Task: estimate the HSE12s result for the (001) MgV5Ru6 surface (Immm) (18.9 Å film).
Answer: density of states within about 0.2 eV of the Fermi level 0.678 states/eV per atom

Q: What does HSE06 hybrid DFT give for the (100) Cd3Zn2S5 surface (C2) (8.9 Å film)?
A: The ionization potential is 6.67 eV.